{"formula": "CaRuRhC2", "sg": "I-4m2", "case": "(100) face, 3.7 Å thick film", "xc": "rev-vdW-DF2", "electronic DOS in a window of about ±0.2 eV centered on the Fermi energy [states/eV per atom]": 0.332}
{"formula": "BaMgAg2In", "sg": "I-4m2", "xc": "DFT-LDA", "electronic DOS in a window of about ±0.2 eV centered on the Fermi energy [states/eV per atom]": 0.565}
{"formula": "ScRhAu2", "sg": "I-4m2", "case": "(100) face, 6.1 Å thick film", "xc": "DFT (PBEsol)", "electronic DOS in a window of about ±0.2 eV centered on the Fermi energy [states/eV per atom]": 0.578}
{"formula": "Sc4ZrNi5", "sg": "P4/mmm", "case": "(101) face, 9.2 Å thick film", "xc": "HSE06 hybrid DFT", "electronic DOS in a window of about ±0.2 eV centered on the Fermi energy [states/eV per atom]": 0.508}
{"formula": "Au3InSb2", "sg": "I4/mmm", "case": "(100) face, 5.9 Å thick film", "xc": "DFT (PBEsol)", "remark": "doubtful", "electronic DOS in a window of about ±0.2 eV centered on the Fermi energy [states/eV per atom]": 0.556}
{"formula": "BaCu2Al", "sg": "Pmmn", "case": "(010) face, 10.4 Å thick film", "xc": "HSE06 hybrid DFT", "remark": "doubtful", "electronic DOS in a window of about ±0.2 eV centered on the Fermi energy [states/eV per atom]": 0.343}
{"formula": "Pt4AuCu", "sg": "P4/mmm", "case": "(110) face, 5.9 Å thick film", "xc": "HSE06 hybrid DFT", "electronic DOS in a window of about ±0.2 eV centered on the Fermi energy [states/eV per atom]": 0.565}
{"formula": "TiPdZn2", "sg": "F-43m", "case": "(110) surface, 8.6 Å film", "xc": "r2SCAN+SOC", "electronic DOS in a window of about ±0.2 eV centered on the Fermi energy [states/eV per atom]": 0.546}
{"formula": "titanium trialuminide (TiAl3)", "case": "(111) slab, ≈9-Å-thick layer", "xc": "DFT-LDA", "electronic DOS in a window of about ±0.2 eV centered on the Fermi energy [states/eV per atom]": 0.434}
{"formula": "Mn2Ag2AsS6", "sg": "C2/m", "case": "(110) face, 15.2 Å thick film", "xc": "r2SCAN meta-GGA", "remark": "not the ground state", "electronic DOS in a window of about ±0.2 eV centered on the Fermi energy [states/eV per atom]": 0.275, "spin polarization near the Fermi level [%]": 71.01, "maximum local spin moment [Bohr magnetons]": 3.763}
{"formula": "NbSn2", "sg": "I4/mmm", "case": "(100) face, 3.6 Å thick film", "xc": "r2SCAN meta-GGA", "electronic DOS in a window of about ±0.2 eV centered on the Fermi energy [states/eV per atom]": 1.189}
{"formula": "ZrNbGa", "sg": "P4/nmm", "case": "(100) face, 5.7 Å thick film", "xc": "GAM", "electronic DOS in a window of about ±0.2 eV centered on the Fermi energy [states/eV per atom]": 1.244}